* FeMnRb2C6N6 (space group Fm-3m): PBEsol+SOC largest single-site spin moment (m_max) 4.403 μB, maximum absolute site-resolved orbital moment m_orb 0.002 μB
* GeCl2F3I (space group Cmce): r2SCAN+rVV10 formation energy from the elements -1.54 eV atom⁻¹
* Bi4Sb2Te9 (space group Cm): r2SCAN+D3(BJ) cell length a 20.99 Å, lattice parameter b 4.353 Å, lattice parameter c 14.49 Å, ρ 7.204 g/cc, average nearest-neighbor distance ⟨dNN⟩ 3.062 Å, β angle of the conventional unit cell 129.1 °
* InBPSb (space group Pmmm): PBEsol (remark: doubtful) average vF 9.340 10⁵ m/s
* P4SeO7 (space group P-1), under 2 GPa pressure: r2SCAN+D3(BJ) calculated bandgap energy 3.65 eV
* Bi2AuAgSr2 (space group P-4m2): HSE06 average DOS within approximately ±0.2 eV of the Fermi level 0.021 states/eV per atom, isotropic shear modulus μ (Hill approximation) 18.58 GPa, Young's modulus (Voigt–Reuss–Hill average) 48.87 GPa, single-crystal elastic constant C11 68.32 GPa, single-crystal elastic constant C12 35.55 GPa, single-crystal elastic constant C13 28.73 GPa
* CuAlS2 (space group Pmn21): HSE06 calculated bandgap energy 1.30 eV [measured: CuAlS2 (chalcopyrite, I-42d): band gap 3.49 eV]
* Cu2ZnSnS4 (space group I-4): MS2 calculated bandgap energy 0.42 eV
* Ni2RuWGe2 (space group P4mm): PET-OMat-S (machine-learned potential) (remark: without LO-TO splitting) highest optical phonon frequency at Γ 283 cm-1
* Nb3TeS5 (space group P31m): rev-vdW-DF2 (remark: without LO-TO splitting) highest optical phonon frequency at Γ 378 cm-1
* Li3CrO3H3 (space group R3), on the lattice of Li3MoO3H3: PBEsol (remark: doubtful) orientationally averaged effective hole mass (harmonic average) 3.616 m₀
* Sn3MoTe8 (space group P3m1): rev-vdW-DF2 calculated bandgap energy 0.00 eV